Computed values

At the HSE06 on r2SCAN geometries level, an In atom (neighbours O at 2.04, 2.05, 2.05 and 2.16 Å; nearest metal Zn at 3.21 Å; 2.32 Å from the defect) at an O vacancy (charge +2; the missing O was bonded to 3 In and 1 Ga; nearest metals Ga at 2.1 Å, In at 2.3 Å, In at 2.6 Å, In at 2.6 Å and Ga at 3.3 Å) in low-density a-InGaZnO4 model with ρ = 5.53 g·cm⁻³ (remark: such values missed their lab check, which had only other elements; a learned potential made the glass; includes a lasting rearrangement of the glass) shows a quadrupole coupling C_Q of ¹¹⁵In of -250 MHz and a field-gradient asymmetry η of 0.80.